At the B3LYP level, HgZn16Be15Se32 in I-4 shows a net magnetic moment μ of 0.00 Bohr magnetons per atom. At the r2SCAN meta-GGA level, Fe7Ni5 in Cmmm, #65 shows a net magnetic moment μ of 1.99 Bohr magnetons per atom. At the r2SCAN+rVV10 level, KAg in R-3m, #166 shows a net magnetic moment μ of 0.00 Bohr magnetons per atom. According to r2SCAN meta-GGA, CrIr5 in Cmmm, #65 has a net magnetic moment μ of 0.18 Bohr magnetons per atom. At the r2SCAN meta-GGA level, ζ-Cu10Sb3 shows a net magnetic moment μ of 0.00 Bohr magnetons per atom. According to r2SCAN meta-GGA, Ca11Zn(O2)6F12 in P1, #1 has a net magnetic moment μ of 0.00 Bohr magnetons per atom. At the r2SCAN+rVV10 level, LuTaO4 in Pbcn, #60 shows a net magnetic moment μ of 0.00 Bohr magnetons per atom. At the rev-vdW-DF2 level, Bi(NS2)8(AsF6)7F6 in C2/m, #12 shows a net magnetic moment μ of 0.00 Bohr magnetons per atom. At the vdW-DF3-opt2 level, Lu(SH)S in Cmc21, #36 shows a net magnetic moment μ of 0.00 Bohr magnetons per atom. According to r2SCAN+rVV10, Hg3In2Se5S in R3, #146 has a net magnetic moment μ of 0.00 Bohr magnetons per atom. According to r2SCAN meta-GGA, NiIrO4 in P2/c, #13 (remark: the magnetic order is undecided) has a net magnetic moment μ of 0.00 Bohr magnetons per atom. At the r2SCAN meta-GGA level, ZnSc3N2 in P63/mmc shows a net magnetic moment μ of 0.03 Bohr magnetons per atom. At the r2SCANh level, Hg8Cd7TiTe8S8 in P1 shows a net magnetic moment μ of 0.06 Bohr magnetons per atom. According to r2SCAN+rVV10, Ag3MnF7 in P4/mnc, #128 (remark: the magnetic order is undecided) has a net magnetic moment μ of 0.27 Bohr magnetons per atom. According to r2SCAN meta-GGA, RbY(SeO4)2 in I-4, #82 has a net magnetic moment μ of 0.00 Bohr magnetons per atom. According to r2SCAN meta-GGA, Be7NiAl8Si8N24 in P1 (remark: the magnetic order is undecided) has a net magnetic moment μ of 0.04 Bohr magnetons per atom. According to HSE06 hybrid DFT, smirnite (Bi2O2(TeO3)) has a net magnetic moment μ of 0.00 Bohr magnetons per atom. According to HSE06 hybrid DFT, Sn5Te6 in R-3m, #166 has a net magnetic moment μ of 0.00 Bohr magnetons per atom. At the r2SCANh level, ordered Sn0.5Ge0.5Te in Pm, #6 shows a net magnetic moment μ of 0.00 Bohr magnetons per atom. At the r2SCANh level, Mg3In2Se6 in R3 shows a net magnetic moment μ of 0.00 Bohr magnetons per atom. According to r2SCAN meta-GGA, ordered NiGe0.25Si0.75 in P21/m, #11 has a net magnetic moment μ of 0.00 Bohr magnetons per atom. According to r2SCAN0, AgMg31O32 in P4/mmm, #123 (remark: the magnetic order is undecided) has a net magnetic moment μ of 0.02 Bohr magnetons per atom. At the r2SCAN meta-GGA level, AgTa2Te4 in Pm, #6 shows a net magnetic moment μ of 0.00 Bohr magnetons per atom. According to r2SCAN+rVV10, Ca2BeAsP in C2/m, #12 has a net magnetic moment μ of 0.00 Bohr magnetons per atom. At the r2SCAN+D4 level, HgSb4Te7 in P-3m1 shows a net magnetic moment μ of 0.00 Bohr magnetons per atom. At the r2SCAN+rVV10 level, Pm2InTe in Cmcm, #63 (remark: 4f moments left out) shows a net magnetic moment μ of 0.00 Bohr magnetons per atom. At the vdW-DF-cx level, 1T-SnSe2 in P-3m1, #164 shows a net magnetic moment μ of 0.00 Bohr magnetons per atom. At the HSE06+D3 level, Cd5OS4 in I-4 shows a net magnetic moment μ of 0.00 Bohr magnetons per atom. According to r2SCAN meta-GGA, Sr6In2O in Fm-3m, #225 has a net magnetic moment μ of 0.15 Bohr magnetons per atom. According to r2SCAN+rVV10, Y3In5 in Cmcm has a net magnetic moment μ of 0.00 Bohr magnetons per atom. At the r2SCAN+U level, SrCo2Nb2O8 in I41/acd, #142 shows a net magnetic moment μ of 0.00 Bohr magnetons per atom. According to r2SCAN meta-GGA, Ti2Cr2C3 in C2/m, #12 has a net magnetic moment μ of 0.00 Bohr magnetons per atom.